First-principles data

| Compound | Space group | Theory | ν of the strongest IR band [cm-1] | Integrated intensity of the strongest infrared absorption band [km/mol] | IR intensity summed over all modes [km/mol] | Highest infrared-active longitudinal optical mode frequency [cm-1] |
|---|---|---|---|---|---|---|
| Ba2CoWO6 | Fm-3m | PBEsol+U | 299 | 4232 | 10695 | 699 |
| rhombohedral Cr₂S₃ | R3̄ | PBEsol+U | 367 | 826 | 1524 | 391 |
| rhombohedral Bi₂CuFeO₆ | R3 | r²SCAN+U and HSE06 | 299 | 2593 | 11266 | 601 |
| trigonal Ca₂NiMnO₆ | P312 | r²SCAN+U and HSE06 | 449 | 2704 | 6713 | 702 |
| Rb2NaRhF6 | Fm-3m | r2SCAN meta-GGA | 513 | 1089 | 1615 | 566 |
| V2WO8 | Cm | r2SCAN meta-GGA | 736 | 3271 | 23270 | 1081 |
| orthorhombic BaTe₂O₆ | Cmcm | r2SCAN meta-GGA | 289 | 1611 | 7618 | 800 |
| orthorhombic BaSr₃S₄ | Cmmm | r²SCAN+rVV10 and r²SCAN | 170 | 633 | 2830 | 286 |
| orthorhombic BaFe₂O₄ | Cmc2₁ | r²SCAN+U and HSE06 | 609 | 1005 | 4490 | 800 |
| rhombohedral Ba₂PCl | R3̄m | r²SCAN+rVV10 and r²SCAN | 181 | 892 | 1515 | 263 |
| monoclinic K₂TcI₆ | P2₁/c | r²SCAN+rVV10 and HSE06 | 189 | 189 | 864 | 205 |
| rhombohedral Zn₃Al₂Te₆ | R3 | r²SCAN+rVV10 and r²SCAN | 296 | 882 | 2268 | 324 |
| Cs2NaSmCl6 | Fm-3m | r²SCAN+rVV10 and r²SCAN | 262 | 856 | 1361 | 298 |
| tetragonal GaAlSb₂ | I4̄2d | r²SCAN+rVV10 and r²SCAN | 315 | 299 | 611 | 324 |
| LiVO(AsO4) | Pnma | r²SCAN+U and HSE06 | 791 | 1228 | 6826 | 1025 |
| cubic TiCoBi | F4̄3m | r2SCAN meta-GGA | 239 | 2067 | 2101 | 299 |